Calculated properties

We ran PBEsol + defect scattering theory on fluorine displaced off-center from the silicon lattice site in TiSi2 in Cmcm, orthorhombic (Wyckoff 4c site of Si, shortest interatomic distance 2.38 Å (to Si)) (remark: not checked against measurements) and found that its direction-averaged residual resistivity per atomic percent in the dilute limit is 55.8 μΩ cm per at.%.

When an In atom (with a share of the trapped electrons; neighbours O at 2.13, 2.19, 2.28 and 2.61 Å; nearest metal In at 3.04 Å; 1.51 Å from the defect) at an O vacancy (charge 0; the missing O was bonded to 3 In; nearest metals In at 1.5 Å, In at 1.8 Å, In at 3.0 Å, In at 3.6 Å and In at 3.7 Å) in amorphous In2O3 is calculated with r2SCAN (remark: not checked against measurements; a learned potential made the glass; with the core hole its sign may differ), the ΔE_B(In 1s, initial state) with respect to the pristine-film In average is 0.57 eV and the In 1s binding energy shift in the initial-state approximation, relative to the same atom without the defect is 0.40 eV.

When SiH2I2 adsorbed on α-cristobalite SiO2(101) with 4.9 single silanols per nm² (coverage 0.61 per nm², intact) is calculated with HSE06-D3//r2SCAN+rVV10 (remark: the same calculation in r2SCAN+rVV10 missed its lab check), the adsorption energy, negative when adsorption is favourable is -0.68 eV.

We ran RPBE on a regular Al-O bond near the interface of orthorhombic Hf0.5Zr0.5O2(100) on amorphous Al2O3 (1.1 Å into the amorphous Al2O3 from interface 1, total charge 0, reaction: Al-O + H2 → Al-H + H-O) (remark: one path at one site in one model; an end point may not be fully relaxed; not checked against measurements) and found that its energy of the initial state with respect to the neutral site plus free H2 is 2.30 eV, its transition-state energy relative to the isolated neutral site and gas-phase H2 is 2.88 eV and its formation energy of the final state from the neutral site and gas-phase H2 is 2.69 eV.

When aluminum replacing silicon at a (112)[1-10] symmetrical tilt boundary in C11b MoSi2 (2.44 at/nm² of solute) is calculated with r2SCAN + Landauer transport (remark: this method missed its lab check on pure metals' clean boundaries; may not be converged; sensitive to the cell, as the crystal has few channels), the increase in resistance-area product over the clean boundary is 12.7 fΩ m², the specific resistance is 27.5 fΩ m², the ⟨R⟩, average electron reflection probability is 78.1 % and the areal Landauer conductance is 0.02841 ×10¹⁵ S/m².

When a zero-bias junction of w-Al0.67Sc0.33N(0001) with Ti-terminated TiN(111) on both sides (8 cation planes thick, ordered alloy with zigzag chains of the rarer cation, rock-salt TiN strained to fit the film, single domain, with 1/3 N added for each outermost cation at its top interface, polarized away from the top interface) is calculated with LDA on r2SCAN+rVV10 geometries (remark: not checked against measurements; the electrode is strained by up to 5.6%; an interface reacted; includes any change in the interface's reconstruction), the nitridation energy of the stoichiometric interface (relative to N2 at 0 K, uncorrected) is -1.48 eV per N added.

We ran transition-state theory on r2SCAN+rVV10 on MoCl5 adsorbed on a full inhibitor layer of methanesulfonic acid (bound by MeSO3H + OH* → CH3SO3* + H2O; 3.6 per nm²) on a-Al2O3 with a surface OH coverage of 7.2 per nm² (A = 1.11 nm², P = 10 Pa) (remark: not checked against measurements; one patch of a glass that a learned potential made; the slab has a lower form; with estimated vibrations) and found that its common logarithm of the fraction of sites occupied by the intact molecule at equilibrium at 400 °C, disregarding reactions is -7.5.

When B on Ge's site in diamond-cubic Ge in Fd-3m (charge -1, no free-carrier scattering, 1e20 defects/cm³, 300 K, relaxation-time approximation) is calculated with HSE06 (partly with r2SCAN force constants) + T-matrix and Boltzmann transport (remark: the same calculation in r2SCAN missed its lab check on dopants that give free carriers; from a small supercell, whose images affect the defect strongly), the frequency below which phonons contribute 50% of κ_L is 1.3 THz and the phonon mean free path at 50% cumulative thermal conductivity is 740 nm.